DFT results

r²SCAN predicts that Zr3TiMn8 in P3m1 has a shear elastic modulus of 81 GPa and an elastic modulus (E) of 184 GPa.